According to PBEsol+SOC, cubic Mn2 Zr1 (Fd-3m, No. 227) has a magnetic moment of 0.5 μB per atom.